Simulation summary

| formula | symmetry | case | theory | result |
|---|---|---|---|---|
| TlWOBr$_4$ | C2/m | +1.6% biaxial strain in the (100) plane | r2SCAN+rVV10 | density of states N(E) averaged over approximately E$_F$ ± 0.2 eV 0.868 states/eV per atom; mean in-plane stress (negative in compression) 2.237 GPa |
| Al$_2$InCo$_3$ | P4/mmm | - | r2SCAN-L | density of states N(E) averaged over approximately E$_F$ ± 0.2 eV 0.489 states/eV per atom |
| cubic SnRuMn$_2$ | F$\bar{4}$3m | - | BEEF-vdW | density of states N(E) averaged over approximately E$_F$ ± 0.2 eV 1.012 states/eV per atom; average Fermi velocity 2.073 10⁵ m/s; spin polarization P close to the Fermi level -50.79 %; largest atomic spin magnetic moment 3.483 μB |
| Al$_2$Cu$_3$Ag$_2$ | C2/m | -1% uniaxial strain along [001] | PBEsol | density of states N(E) averaged over approximately E$_F$ ± 0.2 eV 0.265 states/eV per atom; E(ε) − E(0) 0.204 meV/atom; tension-positive uniaxial stress -0.440 GPa |
| AuRh | I4$_1$/amd | on the lattice of RhPt | r²SCAN | density of states N(E) averaged over approximately E$_F$ ± 0.2 eV 0.703 states/eV per atom; average Fermi velocity 4.413 10⁵ m/s; spin polarization P close to the Fermi level -42.66 %; largest atomic spin magnetic moment 0.971 μB |
| Cu$_2$AgMg | I$\bar{4}$m2 | - | HSE06 | density of states N(E) averaged over approximately E$_F$ ± 0.2 eV 0.241 states/eV per atom; average Fermi velocity 14.04 10⁵ m/s |
| InAl3N2P2 | Cm | on the lattice of InAl3N2As2 | PBEsol | density of states N(E) averaged over approximately E$_F$ ± 0.2 eV 0.090 states/eV per atom |
| NiCu$_4$ | C2/m | - | r²SCAN | density of states N(E) averaged over approximately E$_F$ ± 0.2 eV 0.412 states/eV per atom; isotropically averaged Drude plasma energy 6.760 eV; direction-averaged ρλ 7.615 10⁻¹⁶ Ω m² |